Computed values

We ran r²SCAN on the 11 non-hydroxyl O atoms (those within 4 Å of the defect) at interstitial H (charge -1; as a hydroxyl; nearest metals Ga at 2.3 Å, Ga at 2.4 Å, In at 2.5 Å, Ga at 2.6 Å and In at 2.9 Å) in amorphous In-Ga-Zn oxide (In:Ga:Zn = 1:2:1) (remark: not checked against measurements; a learned potential made the glass; metals trap two of the electrons, and in HSE06 such forms are almost never as stable as charge +1; includes a lasting rearrangement of the glass; without the cell's charged background, about 0.2 eV higher per unit of positive charge) and found that its initial-state contribution to the mean oxygen 1s binding-energy shift from the same atoms in the absence of the defect is -0.18 eV.

When AlP [F-43m] (under (111)[-1-12] shear, all other stress components relaxed) is calculated with r²SCAN, the Al-P bond length (most elongated bond of this type) under a shear strain of 0% is 2.370 Å, the Al-P bond length (most elongated bond of this type) under a shear strain of 1.4% is 2.370 Å, the Al-P bond length (most elongated bond of this type) under a shear strain of 3.5% is 2.371 Å, the Al-P bond length (most elongated bond of this type) under a shear strain of 7% is 2.375 Å, the Al-P bond length (most elongated bond of this type) under a shear strain of 10.5% is 2.381 Å and the Al-P bond length (most elongated bond of this type) under a shear strain of 14% is 2.389 Å.

We ran HSE06 on amorphous indium tantalum oxide (In:Ta = 5:1 in atomic ratio) with interstitial hydrogen (average over sites) (remark: a learned potential made the glass; not checked against measurements; the RPA puts such levels lower in energy; single trapped electrons weren't searched, and may be lower in hybrids) and found that its E_CBM − ε(+1/-1) (hydride only for q = -1) is -0.84 eV.

When Si2Cl6* → 2 SiCl3* on I-precovered, Si-terminated NbSi2(10-12) (5.2 I nm⁻²) (in-plane cell area 1.53 nm²) is calculated with optB88-vdW//rev-vdW-DF2 (remark: the same calculation in rev-vdW-DF2 missed its lab check on clean surfaces' barriers; the clean surface's value is doubtful; only an estimate, as no saddle converged; it binds differently on the clean surface), the coverage-induced shift of the transition-state energy from its clean-surface value, both relative to the gas phase is 1.30 eV.